First-principles data

2×1-reconstructed Si(001), otherwise H-terminated, reaction H2S(g) → SH* + H* (dissociative adsorption) at the two atoms of one dimer (bare Si and bare Si), 2.36 nm² surface cell / transition-state theory on HSE06-D3(BJ)//r²SCAN+rVV10 with a CCSD(T) cluster correction (remark: r2SCAN+rVV10 missed its lab check on barriers) / log10 of the rate of crossing the barrier in s⁻¹ (from the gas at 1 Torr, per free site, 600 °C) 4.6 / log10 of the rate of crossing the barrier in s⁻¹ (from the gas at 1 Torr, per free site, 800 °C) 4.2 / log10 of the rate of crossing the barrier in s⁻¹ (from the gas at 1 Torr, per free site, 1000 °C) 4.0 / log10 of the rate constant of crossing the barrier in s⁻¹ (from the adsorbed state, 400 °C) 11.0 / log10 of the rate constant of crossing the barrier in s⁻¹ (from the adsorbed state, 600 °C) 11.2 / log10 of the rate constant of crossing the barrier in s⁻¹ (from the adsorbed state, 800 °C) 11.3
α-quartz SiO$_2$(0001) at a coverage of 9.7 F nm⁻², etch step (*O)SiF3 + COF2(g) → *OCOF + SiF4(g) (COF2 breaking the last Si-O back bond; once the site has reacted with 1 HF), 1.44 nm² surface cell / transition-state theory on HSE06-D3(BJ)//r²SCAN+rVV10 (remark: r2SCAN+rVV10 missed its lab check on barriers) / log10 of the rate of crossing the barrier in s⁻¹ (from the gas at 1 Torr, per free site, 25 °C) -45.0 / log10 of the rate of crossing the barrier in s⁻¹ (from the gas at 1 Torr, per free site, 250 °C) -26.1 / log10 of the rate of crossing the barrier in s⁻¹ (from the gas at 1 Torr, per free site, 600 °C) -15.9 / log10 of the rate constant of crossing the barrier in s⁻¹ (from the adsorbed state, 25 °C) -37.3 / log10 of the rate constant of crossing the barrier in s⁻¹ (from the adsorbed state, 250 °C) -17.3
2×1-reconstructed Si$_{0.5}$Ge$_{0.5}$(100) surface, one H per dimer atom, etch step (*Ge)2(*SiH)GeH + H2O(g) → (*Ge)2GeH(OH) + *SiH2 (H2O breaking the Ge-Si dimer bond), 1.22 nm² surface cell / transition-state theory on HSE06-D3(BJ)//r²SCAN+rVV10 (remark: r2SCAN+rVV10 missed its lab check on barriers; one random arrangement of the alloy) / log10 of the rate of crossing the barrier in s⁻¹ (from the gas at 1 Torr, per free site, 25 °C) -19.6 / log10 of the rate of crossing the barrier in s⁻¹ (from the gas at 1 Torr, per free site, 250 °C) -9.9 / log10 of the rate of crossing the barrier in s⁻¹ (from the gas at 1 Torr, per free site, 600 °C) -4.6 / log10 of the rate constant of crossing the barrier in s⁻¹ (from the adsorbed state, 25 °C) -13.6 / log10 of the rate constant of crossing the barrier in s⁻¹ (from the adsorbed state, 250 °C) -2.7